DFT results

Calculations on hexagonal KCo₂Zn₉ (#191) with r2SCAN yield an a-axis lattice constant of 8.003 Å, a lattice constant c of 3.748 Å, a calculated density of 5.953 g/cc, a ⟨d_NN⟩ of 2.496 Å, a distance from potassium to the closest atom in its first coordination shell of 3.538 Å and a d_max from K to its first coordination shell of 4.002 Å.